HSE06 on r2SCAN geometries predicts that a Zn atom (bonded to 3 O; to 4 O without the defect; 1.77 Å from the defect) at an O vacancy (charge 0; the missing O was bonded to 1 Ga and 3 Zn; nearest metals Ga at 1.6 Å, Zn at 1.8 Å, Zn at 1.8 Å, Zn at 3.1 Å and Ga at 3.4 Å) in amorphous InGaZnO4 quenched at 3 K/ps (remark: such values missed their lab check; a learned potential made the glass) has a C_Q(⁶⁷Zn) of 21.3 MHz.

HSE06 on r2SCAN geometries predicts that a Zn atom (with a share of the trapped electrons; neighbours O at 1.97, 1.99 and 2.14 Å; nearest metal Zn at 2.54 Å; 1.82 Å from the defect) at an O vacancy (charge 0; the missing O was bonded to 1 In and 3 Zn; nearest metals Zn at 1.4 Å, Zn at 1.8 Å, In at 2.0 Å, Zn at 2.5 Å and Zn at 3.1 Å) in amorphous In-Zn oxide (In:Zn = 1:3) (remark: such values missed their lab check; a learned potential made the glass; the structure isn't a minimum in HSE06) has a C_Q(⁶⁷Zn) of 16.9 MHz and an asymmetry parameter of the nuclear quadrupole interaction of 0.46.